First-principles data

At the r2SCAN0+SOC level, CsRbK4Te2H2 [I4/mmm] (remark: doubtful: it includes the strain energy of another functional's geometry) shows an E_mix (ref. RbK2TeH and CsK2TeH, both P4/mmm) of 0.082 meV per atom.